Calculated properties

Crystal  System  Theory  Remark  Result
bare Ru(0001)  reaction Ru(EtCp)(dmpd) → C14H19Ru* + H* (by C-H scission; Ru(EtCp)(dmpd) = (2,4-dimethylpentadienyl)(ethylcyclopentadienyl)ruthenium) at a full inhibitor layer of bis(dimethylamino)dimethylsilane (bound by SiMe2(NMe2)2 → SiC6H17N2* + ½ H2; 1.9 per nm²), 1.57 nm² cell  optB88-vdW//r²SCAN+rVV10  not checked against measurements; an unconfirmed saddle; the inhibitors move aside, over an unknown barrier  apparent activation energy relative to the separated reactants 0.26 eV; activation barrier from the adsorbed state 1.21 eV; shift of the transition-state energy by the inhibitor, inhibited less uninhibited surface, each at its best site 1.31 eV
wurtzite-type CoO(0001) surface with a bridging OH coverage of 5.7 nm⁻² (model of the native oxide of Co)  reaction C6H6N* + H2 → aniline + H* at a full inhibitor layer of aniline (bound by aniline + OH* → C6H6N* + H2O; 3.6 per nm²), supercell area of 1.40 nm²  r²SCAN+rVV10  this method missed its lab check on layers' densities and losses; the reference surface relaxed to a lower form; the surface rearranged as it relaxed  apparent activation energy relative to the separated reactants 0.41 eV; ΔE, separated reactants → adsorbed products 0.03 eV; ΔE_r for non-interacting reactants going to non-interacting products 1.06 eV; reaction energy for desorption of the gaseous product 1.03 eV
W (110), bare  reaction Ru(tmm)(CO)3 → Ru(CO)3* + tmm* (Ru(tmm)(CO)3 = tricarbonyl(trimethylenemethane)ruthenium), supercell area of 1.13 nm²  optB88-vdW//r²SCAN+rVV10  r2SCAN+rVV10 missed its lab check on barriers; a higher saddle may lie on the way  apparent activation energy relative to the separated reactants -4.02 eV
amorphous Al2O3 with 7.2 OH per nm²  reaction O-H* + Mo(NMe2)4 → O-Mo(NMe2)3* + HNMe2 (Mo(NMe2)4 = tetrakis(dimethylamido)molybdenum) at a full inhibitor layer of acetylacetone (enol) (bound by Hacac + OH* → C5H7O2* + H2O; 3.6 per nm²), less one molecule per cell,, 1.11 nm² cell  r²SCAN+rVV10  not checked against measurements; one patch of a glass that a learned potential made; the slab has a lower form  apparent activation energy relative to the separated reactants 1.12 eV; activation barrier from the adsorbed state 1.89 eV; shift of the transition-state energy by the inhibitor, inhibited less uninhibited surface, each at its best site 2.27 eV; ΔE, separated reactants → adsorbed products 0.57 eV; ΔE_r for non-interacting reactants going to non-interacting products 1.20 eV
bare Mo(110)  reaction MoO2Cl2 → MoO2Cl2* (between the inhibitors) at a full inhibitor layer of C6H6 (bound by C6H6 → C6H5* + ½ H2; 2.6 per nm²), 1.54 nm² cell  rev-vdW-DF2//r²SCAN+rVV10  not checked against measurements; the inhibitors move aside, over an unknown barrier; the top may be a constrained point on the way into the layer  apparent activation energy relative to the separated reactants -0.67 eV; activation barrier from the adsorbed state 0.67 eV
Cu2O(100) with 5.6 bridging OH/nm² (model of native copper oxide)  reaction [C2H5O]* + MoCl5 → Cl* + [C2H5O]MoCl4 at a full inhibitor layer of ethanol (bound by EtOH + OH* → C2H5O* + H2O; 5.6 per nm²), supercell area of 1.43 nm²  optB88-vdW//r²SCAN+rVV10  not checked against measurements; from a constrained structure, not a true saddle  apparent activation energy relative to the separated reactants 0.04 eV
a-Si3N4 with an areal density of 4.3 per nm² for NH2 and 4.3 per nm² for NH  reaction N-H* + HfCl4 → N-HfCl3* + HCl at a full inhibitor layer of acetylacetone (enol) (bound by Hacac + NH2* → C5H7O2* + NH3; 3.4 per nm²), less one molecule per cell,, supercell area of 1.16 nm²  rev-vdW-DF2//r²SCAN+rVV10  not checked against measurements; from a constrained structure, not a true saddle; its edge-sharing tetrahedra may be unusually reactive; one patch of a glass that a learned potential made; the slab has a lower form  apparent activation energy relative to the separated reactants 0.05 eV; activation barrier from the adsorbed state 1.40 eV; shift of the transition-state energy by the inhibitor, inhibited less uninhibited surface, each at its best site 1.12 eV
amorphous SiO2 surface with an OH density of 4.1 nm⁻²  reaction O-[C5H13O2Si]* + MoOCl4 → O-MoCl4(O[C5H13O2Si])* at a full inhibitor layer of trimethoxy(propyl)silane (bound by Si(nPr)(OMe)3 + H* → SiC5H13O2* + CH4O; 2.8 per nm²), less one molecule per cell,, supercell area of 1.45 nm²  HSE06-D3(BJ)//r²SCAN+rVV10  not checked against measurements; an unconfirmed saddle; one patch of a glass that a learned potential made; the slab has a lower form  apparent activation energy relative to the separated reactants 1.70 eV; activation barrier from the adsorbed state 2.80 eV
amorphous HfO2 surface with an OH density of 6.7 nm⁻²  reaction [C5H13O2Si]* + Ru(tmm)(CO)3 → [C5H13O2Si]Ru(tmm)(CO)2* + CO (Ru(tmm)(CO)3 = tricarbonyl(trimethylenemethane)ruthenium) at a full inhibitor layer of trimethoxy(propyl)silane (bound by Si(nPr)(OMe)3 + H* → SiC5H13O2* + CH4O; 2.5 per nm²), less one molecule per cell,, supercell area of 1.19 nm²  rev-vdW-DF2//r²SCAN+rVV10  not checked against measurements; an unconfirmed saddle; one patch of a glass that a learned potential made  apparent activation energy relative to the separated reactants 1.30 eV; activation barrier from the adsorbed state 1.91 eV
bare (100) face of TiN  reaction Ru(dmbd)(CO)3 → Ru(dmbd)(CO)2* + CO* (Ru(dmbd)(CO)3 = tricarbonyl(2,3-dimethylbutadiene)ruthenium) at a full inhibitor layer of aniline (bound by aniline → C6H6N* + ½ H2; 4.5 per nm²), supercell area of 1.78 nm²  optB88-vdW//r²SCAN+rVV10  not checked against measurements; from a constrained structure, not a true saddle; its electronic state is in doubt; the inhibitors move aside, over an unknown barrier  apparent activation energy relative to the separated reactants 3.43 eV; activation barrier from the adsorbed state 4.00 eV; shift of the transition-state energy by the inhibitor, inhibited less uninhibited surface, each at its best site 4.27 eV
bare Cu(111)  reaction [C8H17S]* + HfCp(NMe2)3 → NMe2* + [C8H17S]Hf(C5H5)(NMe2)2 (HfCp(NMe2)3 = (cyclopentadienyl)tris(dimethylamido)hafnium) at a full inhibitor layer of 1-octanethiol (bound by OctSH → C8H17S* + ½ H2; 6.1 per nm²), 1.48 nm² cell  rev-vdW-DF2//r²SCAN+rVV10  not checked against measurements; a surface atom is drawn up, over an unknown barrier; an inhibitor lifts off the surface, over an unknown barrier; from a constrained structure, not a true saddle  apparent activation energy relative to the separated reactants 4.16 eV; activation barrier from the adsorbed state 4.63 eV